Simulation summary

crystal & space group & functional & result \\
\hline
Y$_2$NCl$_2$ & P$\bar{3}$m1, no. 164 & r2SCAN+D4 & lowest plasma energy ħω_p over all polarisations 0.44 eV; intermediate-to-maximum principal plasma frequency ratio 1; α$_{sol}$ (flat surface) 62 % \\
HfGeTe & P4/nmm, no. 129 & r²SCAN & net spin moment 0.0 μ_B/atom \\